| Crystal | Space group | Functional | Remark | Result |
|---|---|---|---|---|
| As1 C2 Cd1 Nb4 | P-6m2, #187 | PET-OMAD-S (machine-learned potential) | - | elastic constant C44 75.76 GPa; Poisson's ratio (Hill average) 0.286; longitudinal speed of sound in a polycrystal 5.537 km/s; transverse speed of sound in a polycrystal 3.031 km/s; elastic Debye temperature 409.7 K |
| In2SnTe | I-42d | SevenNet-l3i5 (machine-learned potential) | - | elastic constant C44 5.64 GPa; Poisson's ratio (Hill average) 0.411; longitudinal speed of sound in a polycrystal 2.745 km/s; transverse speed of sound in a polycrystal 1.067 km/s; elastic Debye temperature 106.6 K |
| Be1 Fe2 Si1 | P4/mmm, #123 | vdW-DF2 | doubtful: differences from other cells or methods may come from unequal k-meshes, smearings or other settings | elastic constant C44 117.4 GPa |
| ZrFeNi6 | P4/mmm | EAM (force field) | - | elastic constant C44 104.6 GPa; Poisson's ratio (Hill average) 0.329; longitudinal speed of sound in a polycrystal 5.274 km/s; transverse speed of sound in a polycrystal 2.661 km/s; elastic Debye temperature 390.8 K |
| Ni3AgCu2 | P3m1 | MACE-MPA-0 (machine-learned potential) | - | elastic constant C44 52.38 GPa; Poisson's ratio (Hill average) 0.321; longitudinal speed of sound in a polycrystal 5.035 km/s; transverse speed of sound in a polycrystal 2.588 km/s; elastic Debye temperature 371.6 K |
| Mn5 Mo2 | I4/mmm, #139 | PET-OMat-S (machine-learned potential) | - | elastic constant C44 78.44 GPa; Poisson's ratio (Hill average) 0.297; longitudinal speed of sound in a polycrystal 5.127 km/s; transverse speed of sound in a polycrystal 2.753 km/s; elastic Debye temperature 392.4 K |
| Hg6S2SeTe3 | P3m1 | PET-OMat-S (machine-learned potential) | - | elastic constant C44 11.28 GPa; Poisson's ratio (Hill average) 0.344; longitudinal speed of sound in a polycrystal 2.747 km/s; transverse speed of sound in a polycrystal 1.339 km/s; elastic Debye temperature 140.3 K |
| Mn1 P2 Pt1 Y1 | I-4m2, #119 | MACE-MPA-0 (machine-learned potential) | - | elastic constant C44 48.73 GPa; Poisson's ratio (Hill average) 0.306; longitudinal speed of sound in a polycrystal 4.899 km/s; transverse speed of sound in a polycrystal 2.592 km/s; elastic Debye temperature 346.4 K |